Simulation summary

4H-SiC (space group P63mc), Ir on Si's site, 4H polytype, charge 0, spin 1/2, on the hexagonal site of Si, about Cs symmetry, nucleus: Si with 4 C at 1.88 to 1.90 Å, 3.1 Å from the atom with the most spin, mean of 2 alike by PBEsol on HSE06 geometries → net spin on the atom (in its Voronoi cell) 0.008 electrons
polar orthorhombic HfO2 (space group Pca2_1), N dopant on an O site neighboring a F dopant on an O site, charge -1, spin 1/2, on the O site with 3 Hf at a mean 2.10 Å and the O site with 4 Hf at a mean 2.18 Å, about C1 symmetry, nucleus: F with 3 Hf at 2.15 to 2.31 Å, part of the defect, 2.15 Å from the atom with the most spin by r2SCAN on HSE06 geometries (remark: this charge is never the stable one; the electron may be partly the host's own) → net spin on the atom (in its Voronoi cell) 0.009 electrons
zinc-blende GaAs, W dopant on a Ga site, charge +1, spin 1, about Td symmetry, nucleus: W with 4 As at 2.46 Å, part of the defect and with the most spin by r2SCAN on HSE06 geometries → net spin on the atom (in its Voronoi cell) 1.570 electrons
diamond cubic Si (space group Fd-3m), Au on Si's site next to interstitial Cr, charge 0, spin 3/2, about C3v symmetry, nucleus: Si with 4 Si at 2.32 to 2.36 Å, 6.0 Å from the atom with the most spin, mean of 3 alike by HSE06 (remark: may be spin-contaminated; sensitive to the k-mesh) → net spin on the atom (in its Voronoi cell) -0.016 electrons, net s spin on the atom (in its PAW sphere) -0.001 electrons, net p spin on the atom (in its PAW sphere) -0.006 electrons, net d spin on the atom (in its PAW sphere) -0.001 electrons
ZrSiO4 (space group I41/amd), La on Zr's site next to a vacancy of O, charge -2, spin 1/2, about Cs symmetry, nucleus: Zr with 7 O at 2.13 to 2.32 Å, with the most spin by DD-PBE0 on HSE06 geometries → net spin on the atom (in its Voronoi cell) 0.527 electrons
alpha-Al2O3 (space group R-3c), Cl on O's site next to Ga on Al's site, charge +2, spin 1/2, about C1 symmetry, nucleus: Al with 6 O at 1.83 to 1.98 Å, 1.94 Å from the atom with the most spin by r2SCAN on HSE06 geometries → net spin on the atom (in its Voronoi cell) -0.004 electrons
zinc-blende SiGe (space group F-43m), interstitial Mn, an ordered alloy, charge 0, spin 3/2, about C3v symmetry, nucleus: Si with 4 Ge at 2.39 to 2.48 Å and 1 Mn at 2.45 Å, 2.45 Å from the atom with the most spin, mean of 3 alike by DD-PBE0 on HSE06 geometries (remark: the ground state is unsure) → net spin on the atom (in its Voronoi cell) 0.023 electrons
ordered Hf0.5Zr0.5O2 (space group Pc), Y dopant on a Zr site, polar orthorhombic phase, Hf and Zr in alternate (001) planes, charge 0, spin 1/2, about C1 symmetry, nucleus: Hf with 7 O at 2.09 to 2.24 Å, 2.11 Å from the atom with the most spin by HSE06 (remark: a lower, rearranged state exists) → net spin on the atom (in its Voronoi cell) -0.011 electrons, net s spin on the atom (in its PAW sphere) -0.001 electrons, net p spin on the atom (in its PAW sphere) -0.001 electrons, net d spin on the atom (in its PAW sphere) -0.011 electrons